| formula | space group | system | experiment | functional | remark | calculated smallest direct gap [eV] |
|---|---|---|---|---|---|---|
| YAlF6 | Fm-3m | - | - | LDA | - | 7.252 |
| Lu3TaO7 | C2221 | - | - | HSE06 | - | 5.300 |
| In2Ga2S3Se | R3m | +2% biaxial strain in the (0001) plane, other dimensions held | - | r²SCAN+D3(BJ)+SOC | - | 0.973 |
| Sc2SeTe2 | R-3m | - | - | LDA | doubtful: the gap is so narrow that the bands may be crossed or inverted | 0.887 |
| AlAsGeSe | P3m1 | on the lattice of AlAsSiSe | - | HSE06+D3 | - | 2.230 |
| Cd6ZnS7 | R3m | - | - | GW (G0W0@r²SCAN) | - | 2.185 |
| BaBiO2I | I4mm | +4.5% shear strain between [100] and [001] | - | HSE06 | - | 3.152 |
| GaAl3N3P | Amm2 | at 6 GPa | - | HSE06 | - | 0.368 |
| TiO2 | Pna21 | on the lattice of GeO2 | unstrained TiO2 (anatase, I41/amd): smallest direct gap 3.5 eV | HSE06 | - | 5.693 |
| RbScTe2 | P63/mmc | +0.8% biaxial strain in the (0001) plane | - | r²SCAN | - | 1.719 |
| AlTe | R-3m | -0.75% biaxial strain in the (0001) plane | - | HSE06+D3(BJ) | - | 2.445 |
| TiPtSi | F-43m | - | - | LDA+SOC | - | 1.383 |
| YZn3N3 | P63/mmc | - | - | PBEsol | - | 0.612 |
| Zn2NH | R-3m | - | - | HSE06 | doubtful | 1.455 |
| InAl3AsBi3 | Amm2 | on the lattice of InAl3AsSb3 | - | HISS+SOC | doubtful: the gap is so narrow that the bands may be crossed or inverted | 0.096 |
| Mg2CdHg4S7 | R3m | - | - | optB86b-vdW | - | 0.169 |